DFT results

* am-InGaZnO4, In atom (neighbours O at 2.04, 2.11 and 2.12 Å; H at 1.71 Å; nearest metal In at 3.23 Å; 1.71 Å from the defect) at an O vacancy holding one H (charge -1; as H on metal; the missing O was bonded to 3 In and 1 Zn; nearest metals Zn at 1.6 Å, In at 1.9 Å, In at 2.4 Å, In at 2.4 Å and Ga at 3.5 Å): r²SCAN (remark: not checked against measurements; a learned potential made the glass; metals trap two of the electrons, and in HSE06 such forms are almost never as stable as charge +1; without the cell's charged background, about 0.2 eV higher per unit of positive charge; with the core hole its sign may differ) In 1s XPS binding energy shift (initial-state approximation) referenced to the mean of all In sites in the defect-free film 0.32 eV, initial-state ΔBE(In 1s) vs. the same atom without the defect -0.11 eV
* non-crystalline SiOCN with 11 atom % H (represented by Si40O40N18C10H14), one CO molecule, at one cell's bottleneck, in a ring of 9 Si, 2 C, 4 N and 3 O atoms, centred 1.94 Å from the nearest atom of the undisturbed glass, closest contact C to H 2.32 Å: transition-state theory on r²SCAN+rVV10 (remark: not checked against measurements; the glass is a bond-switching model; for the intact gas, which may also react with the glass; uncertain by an order of magnitude or more; a real film may be far more permeable) log₁₀ gas permeability in mol·m/(m²·s·Pa), that cell, dilute limit, 25 °C -32.8, log₁₀ gas permeability in mol·m/(m²·s·Pa), that cell, dilute limit, 200 °C -26.4, log₁₀ gas permeability in mol·m/(m²·s·Pa), that cell, dilute limit, 400 °C -23.1